DFT results

formula  symmetry  case  functional  remark  conduction-band effective mass [m₀]
Na2Zn2CSe  P4mm  +2.4% uniaxial strain along [001]  RPBE+D3  -  0.13
BiS2  C2/m  +1.6% uniaxial strain along [100]  SCAN  doubtful  0.37
orthorhombic ZrSi2O6  C222  ε_biax = +1.2% in the (001) plane  LDA  -  0.59
ilmenite-type ZnSnO3  -  ε_biax = +3% in the (0001) plane, all other strains zero  PBEsol  -  0.15
rhombohedral Li2CdZnF6  R3  ε_biax = -1% in the (11-20) plane  vdW-DF2  -  0.52
orthorhombic PbZn2SeTe2  Imm2  -  PBEsol  doubtful  0.25
monoclinic MgTiS3  Cm  -  r2SCAN  doubtful: the gap is so narrow that the bands may be inverted  0.61
tetragonal NaAgPdH4  P42/mmc  -  PBE  doubtful  0.33
monoclinic CdSnO3  C2/m  under uniaxial strain of -1.2% in the [010] direction  PBE  -  0.19
Zr2N2S  P63/mmc  +0.75% shear strain between [1-100] and [11-20]  PBEsol  -  0.42
monoclinic SnSiN2O  Cc  -  r2SCAN  -  0.40
orthorhombic Bi2Al4O9  Pbam  +2% strain along [010], no Poisson relaxation  PBE  -  0.60
trigonal Al2PAs  P3m1  -  mBJ  -  0.35
Janus SnSSe  -  under uniaxial strain of +1.2% in the [11-20] direction  PBE+D3(BJ)  -  0.32
cristobalite-like GeSe2  I-42d  under uniaxial strain of -0.8% in the [100] direction  PBEsol  -  0.53
rhombohedral HfSi4C5  R3m  -  PBEsol  -  1.01
hexagonal Zn2Al2O5  P63/mmc  -  r2SCAN  -  0.33
hexagonal LiInO2  P63/mmc  -  r2SCAN  -  0.33
PtTe2  -  free-standing 2D crystal, uniaxial strain of +0.75% parallel to the shortest primitive vector  PBE  doubtful  0.21
Ga3AlIn2N6  P31m  -  LDA  -  0.15
tetragonal BaSrTi2O6  P4/mmm  ε_biax = +2.4% in the (100) plane, all other strains zero  PBE  -  0.63
cubic MgZnAl4O8  F-43m  P = 20 GPa  PBE  -  0.39
ScLuS3  R-3c  -  PBEsol  doubtful  0.78
orthorhombic InI  Cmcm  under uniaxial strain of -1.6% in the [010] direction  r2SCAN  -  0.25
HgBe3S2Se2  Pmm2  -2% biaxial strain in the (010) plane  r²SCAN+SOC  -  0.31
trigonal GaAlN2  P3m1  under uniaxial strain of +1% in the [0001] direction  PBE+D3(BJ)  -  0.24
trigonal Cu4InGa3O8  P-3m1  sheared by +1.5% between the [11-20] and [0001] axes  PBEsol  -  0.54
orthorhombic Al4As3Sb  Pmm2  -  PBE  -  0.16
alpha-AlPO4  -  sheared by +4.5% between the [0001] and [11-20] axes  PBE  -  0.52
tetragonal Ba3Zr2TiO9  P4/mmm  -  PBEsol  -  0.69
trigonal Cd7ZnS8  P3m1  -  PBEsol  -  0.12
Sn2AlTaO6  P4/mmm  -  mBJ  doubtful  0.50